formula  symmetry  system  functional  formation energy of a 5 nm nanoparticle from MLIP-relaxed slabs (no DFT relaxation) [eV per atom]
Zr4O  P6_3/mmc  face: (0 0 1)  r²SCAN, with faces that a learned potential relaxed and DFT didn't  -0.847
Sc6B8NF  P3m1  -  r²SCAN, with faces that a learned potential relaxed and DFT didn't  -1.160
CsAg2Zn2AsTe2  P-4m2  face: (0 0 1)  r²SCAN+rVV10, with faces that a learned potential relaxed and DFT didn't  -0.315
Sr5Ta4O15  P-3c1  -  r²SCAN, with faces that a learned potential relaxed and DFT didn't  -3.198
Ti5AlPb2  P4/mmm  face: (0 0 1)  r²SCAN, with faces that a learned potential relaxed and DFT didn't  0.118
La3Cu3As4  I-43d  -  r²SCAN+rVV10, with faces that a learned potential relaxed and DFT didn't  -0.855
Pt4In  P4/m  -  r²SCAN, with faces that a learned potential relaxed and DFT didn't  -0.067
potassium disilicate (K2Si2O5)  Ibam  -  r²SCAN, with faces that a learned potential relaxed and DFT didn't  -2.604
hafnium (Hf)  P-62m  -  r²SCAN, with faces that a learned potential relaxed and DFT didn't  0.416
Rb2LiNbTe4  Fddd  -  r²SCAN+rVV10, with faces that a learned potential relaxed and DFT didn't  -0.872
orthorhombic perovskite GdRhO3  -  -  BEEF-vdW, with faces that a learned potential relaxed and DFT didn't  -1.939
Nb4In2SnB2  P-6m2  -  r²SCAN+rVV10, with faces that a learned potential relaxed and DFT didn't  -0.179
Co2AuSe4  Fd-3m  -  r²SCAN+rVV10, with faces that a learned potential relaxed and DFT didn't  -0.140
B-niobium pentoxide  -  -  PBEsol, with faces that a learned potential relaxed and DFT didn't  -2.595
K3SrCaY3Mn4O16  P21/m  -  r²SCAN, with faces that a learned potential relaxed and DFT didn't  -2.603
A-site-ordered perovskite LaCu3Fe4O12  -  -  r²SCAN+U, with faces that a learned potential relaxed and DFT didn't  -1.509
Rb4Ge12Si11  Pm-3n  face: (1 0 0)  r²SCAN+rVV10, with faces that a learned potential relaxed and DFT didn't  0.049
La8In  I4/mmm  face: (0 0 1)  r²SCAN, with faces that a learned potential relaxed and DFT didn't  0.132
strontium titanate (SrTiO3)  P6_3/mmc  -  r²SCAN+U+rVV10, with faces that a learned potential relaxed and DFT didn't  -3.303
Li2PdCu  Fm-3m  face: (1 0 0)  r²SCAN, with faces that a learned potential relaxed and DFT didn't  -0.087
MgSi8As10  C2/m  -  r²SCAN+rVV10, with faces that a learned potential relaxed and DFT didn't  0.042
Na2Pd5AlI2Cl2  I4/mmm  face: (0 0 1)  r²SCAN+rVV10, with faces that a learned potential relaxed and DFT didn't  -0.893
GeTa2O6  C2/c  -  r²SCAN+rVV10, with faces that a learned potential relaxed and DFT didn't  -2.634
InNb3O6  P-62m  -  r²SCAN+rVV10, with faces that a learned potential relaxed and DFT didn't  -2.275